| compound | case | method | remark | length of the Cl-C bond to the substrate [Å] | height h above the top non-H atom of the adsorbate-free slab [Å] |
|---|---|---|---|---|---|
| bare diamond(100), with symmetric dimers (2×1) | Cl atom (bonded to C of the surface) of reacted BCl3 (split into BCl2 (on C) and Cl (on C)), coverage 0.99 per nm² | r²SCAN+rVV10 | other products may be lower | 1.79 | 1.8 |